Computed values

## wz-Al0.67Sc0.33N with a cation-site B concentration of 8.33%, (0001) film, biaxial strain ε = 0%, one Al28Sc16B4N48 quasirandom cell, no domain walls
DFT-r2SCAN results
remark: not checked against measurements
C11: 302 GPa
C12: 149 GPa
C13: 122 GPa
C33: 197 GPa
C44: 98 GPa